## RhB in P-6m2, (21-31) surface
r2SCAN results
surface energy per unit area: 1.84 J/m²

## ScPtP in Pnma, No. 62
r2SCAN results
magnetic moment per atom: 0.00 Bohr magnetons per atom